First-principles data

At the transition-state theory on ωB97M-V//r²SCAN+rVV10 level, the reaction NH2* + nPrCOOH → C4H7O2* + NH3 (nPrCOOH = butanoic acid) on amorphous Si3N4 with 4.3 NH2 and 4.3 NH per nm² (1.16 nm² cell, gas at 10 Pa) (remark: r2SCAN+rVV10 missed its lab check on sticking probabilities; its edge-sharing tetrahedra may be unusually reactive; one patch of a glass that a learned potential made; the slab has a lower form) shows a Arrhenius activation energy of the reaction from the adsorbed state (250 °C) of 0.91 eV, a log10 of the rate constant of the reaction from the adsorbed state in s⁻¹ (250 °C) of 4.3, a log10 of the reverse rate constant in s⁻¹ (250 °C) of 5.1 and a log10 of the reaction probability per collision (250 °C) of -4.2.